{"compound": "Mo2As2P", "space_group": "Amm2, No. 38", "method": "LDA", "density of states within about 0.4 eV of the Fermi energy [states/eV per atom]": 0.279}
{"compound": "Al4GaN2As3", "space_group": "I-4m2, No. 119", "method": "r2SCAN", "calculated E_g (direct) [eV]": 1.408}
{"compound": "Al2CdO4", "space_group": "R3m, No. 160", "method": "LDA", "electron effective mass m* [mₑ]": 0.34}
{"compound": "Mo4WNb2", "space_group": "Fmm2, No. 42", "system": "at 4 GPa", "method": "r2SCAN", "longest center-to-vertex distance in the W coordination polyhedron [angstrom]": 3.219, "volumetric change [%]": -1.541}
{"compound": "SnTa2O6", "space_group": "C2/m, No. 12", "system": "-2.4% biaxial strain in the (001) plane", "method": "r2SCAN+rVV10", "calculated E_g (direct) [eV]": 2.949}
{"compound": "InPd6V", "space_group": "P4/mmm, No. 123", "system": "at 5 GPa", "method": "HSE06", "net magnetic moment μ [Bohr magnetons per atom]": 0.12}
{"compound": "NiIrFeTa", "space_group": "Pmmm, No. 47", "method": "LDA", "wavenumber of the lowest-lying optical phonon at the Brillouin zone centre (negative if imaginary) [1/cm]": 131.8}
{"compound": "AlHfTi6", "space_group": "P-6m2, No. 187", "method": "WC", "remark": "doubtful: it includes the strain energy of another functional's geometry", "E_f [eV per atom]": -0.06}
{"compound": "TlCaNaGe", "space_group": "F-43m, No. 216", "method": "RPA@r2SCAN", "E_f [eV per atom]": -0.23}
{"compound": "ordered PbSnSe1.5Te0.5", "space_group": "P4mm, No. 99", "method": "r2SCAN", "lattice parameter along the a axis [angstrom]": 4.387, "c-axis lattice parameter [angstrom]": 12.60, "D_calc [g/cm^3]": 6.961, "⟨d_NN⟩ [angstrom]": 2.921}
{"compound": "KLaHf2O6", "space_group": "Amm2", "method": "PBEsol", "D_calc [g/cm^3]": 7.686, "⟨d_NN⟩ [angstrom]": 2.176, "lattice parameter along the a axis [angstrom]": 8.221, "lattice constant b [angstrom]": 5.746, "c-axis lattice parameter [angstrom]": 5.772, "⟨d⟩ from the Hf site to its 6 NNs [angstrom]": 2.056}
{"compound": "AlRuCrHf", "space_group": "F-43m, No. 216", "system": "spins parallel", "method": "r2SCAN", "average volume per atom [Å³/atom]": 15.5}
{"compound": "ordered Ge0.5Si0.5O2", "space_group": "P-421m, No. 113", "method": "SCAN", "calculated band gap E_g [eV]": 3.71}
{"compound": "Co2NiHf3", "space_group": "P-3m1, No. 164", "method": "r2SCAN", "density of states within about 0.4 eV of the Fermi energy [states/eV per atom]": 0.632, "DOS spin polarization near E_F [%]": 12.34, "largest on-site spin moment [Bohr magnetons]": 1.309}
{"compound": "ordered Ta0.5Nb0.5Co2", "space_group": "P-3m1, No. 164", "method": "HISS", "net magnetic moment μ [Bohr magnetons per atom]": 1.57}
{"compound": "ordered Sn0.5Ge0.5Si2C2", "space_group": "Cm, No. 8", "system": "at 6 GPa", "method": "r2SCAN", "average volume per atom [Å³/atom]": 12.6}
{"compound": "SnZrO4", "space_group": "Pmm2, No. 25", "method": "MACE-MPA-0+D3(BJ) (machine-learned potential)", "ΔE relative to the I41md configuration [meV atom⁻¹]": -24.05}
{"compound": "Sn2Ga6Cu3Ca3Si", "space_group": "C2, No. 5", "system": "at 9 GPa", "method": "mBEEF", "density of states within about 0.4 eV of the Fermi energy [states/eV per atom]": 0.207}
{"compound": "Cu5Ni2", "space_group": "R-3m, No. 166", "method": "r2SCAN", "net magnetic moment μ [Bohr magnetons per atom]": 0.17}
{"compound": "ordered Cs0.5K0.5GeH3", "space_group": "Pm, No. 6", "method": "PBEsol", "isotropic aggregate V_S [km s⁻¹]": 1.478, "Debye temperature Θ_D from the average sound velocity [K]": 185.5}
{"compound": "CaNiF6", "space_group": "R-3", "method": "PBEsol", "Hill shear modulus [GPa]": 17.71, "Hill-averaged Young's modulus [GPa]": 43.10, "elastic tensor component C11 [GPa]": 44.46, "elastic tensor component C12 [GPa]": 2.53, "elastic tensor component C13 [GPa]": 21.87}
{"compound": "ordered FrNa0.5Li0.5Se", "space_group": "P-4m2, No. 115", "system": "-1.5% uniaxial strain along [100]", "method": "sX-LDA", "calculated E_g (direct) [eV]": 2.254, "median photon energy hν for optical transitions [eV]": 5.752}
{"compound": "SrKCO3F", "space_group": "P-6m2, No. 187", "system": "-3% biaxial strain in the (0001) plane, other dimensions held", "method": "WC", "energy relative to the unstrained structure [meV atom⁻¹]": 12.46, "direction-averaged in-plane stress σ_ip (positive for tension) [GPa]": -4.575}
{"compound": "AgCs2Br7", "space_group": "I4/mmm, No. 139", "system": "on the lattice of Rb2AgBr7", "method": "LDA", "remark": "doubtful: the gap is so narrow that the bands may be crossed or inverted", "calculated E_g (direct) [eV]": 0.108}
{"compound": "Al5CuPt4", "space_group": "P4/mmm, No. 123", "method": "MACE-MPA-0 (machine-learned potential)", "E_f [eV per atom]": -0.80}
{"compound": "IrWO4", "space_group": "Cmmm, No. 65", "method": "LDA", "average volume per atom [Å³/atom]": 10.7}
{"compound": "CuGeF4", "space_group": "C2/c, No. 15", "system": "at 3 GPa", "method": "MACE-MPA-0 (machine-learned potential)", "average volume per atom [Å³/atom]": 13.2}
{"compound": "CoPbNaH6", "space_group": "F-43m, No. 216", "method": "HSE06", "average volume per atom [Å³/atom]": 10.4}
{"compound": "C4H12Cl2CoN20", "space_group": "P4nc, No. 104", "method": "r2SCAN", "remark": "without LO-TO splitting", "highest phonon wavenumber at q = 0 (without LO–TO splitting) [1/cm]": 3583}
{"compound": "Pb2InPd2RuMg3", "space_group": "Amm2, No. 38", "method": "r2SCAN", "average volume per atom [Å³/atom]": 19.4}
{"compound": "Hf3Ge2", "space_group": "P4/mbm", "system": "-3.6% biaxial strain in the (001) plane, other dimensions held", "method": "r2SCAN", "density of states within about 0.2 eV of the Fermi energy [states/eV per atom]": 0.573, "energy relative to the unstrained structure [meV atom⁻¹]": 59.08, "direction-averaged in-plane stress σ_ip (positive for tension) [GPa]": -15.22}
{"compound": "CaLa2RhO6", "space_group": "R-3", "method": "MACE-MPA-0 (machine-learned potential)", "remark": "without LO-TO splitting", "highest phonon wavenumber at q = 0 (without LO–TO splitting) [1/cm]": 575}